Computed values

Within MACE-MPA-0 (machine-learned potential), AgMnPO5 (P-1, No. 2) is found to have a bulk modulus of 43 GPa. Within r²SCAN, V2W4C3N3 (P3m1, No. 156) (at the lattice parameters of Nb2W4C3N3) is found to have a bulk modulus of 261 GPa. Within PET-OMat-S (machine-learned potential), Sr2FeTaO6 (P4/mmm, No. 123) is found to have a bulk modulus of 152 GPa. CIN (R3m, No. 160) was studied in rVV10, where its bulk modulus equals 15 GPa. NbW6Al (R-3m, No. 166) was studied in r²SCAN, where its bulk modulus equals 269 GPa. Sc6MoO12 (R-3, No. 148) was studied in GGA-PBEsol, where its bulk modulus equals 175 GPa. Pd8Zn2P (C2/m, No. 12) was studied in PET-OMat-S (machine-learned potential), where its bulk modulus equals 145 GPa. Within GGA-PBEsol, IrCu4Ag4 (I4/mmm) is found to have a bulk modulus of 159 GPa. Within MACE-MPA-0 (machine-learned potential), Fe3Mn2Ni5 (P3m1, No. 156) is found to have a bulk modulus of 173 GPa. Within PET-OMat-S (machine-learned potential), VPd5 (Cmmm, No. 65) is found to have a bulk modulus of 173 GPa. Within Stillinger-Weber (force field), Cd2Zn5Se7 (R3m, No. 160) is found to have a bulk modulus of 62 GPa. Within r²SCAN, Ba4SbAsBr2 (I-4m2) is found to have a bulk modulus of 26 GPa.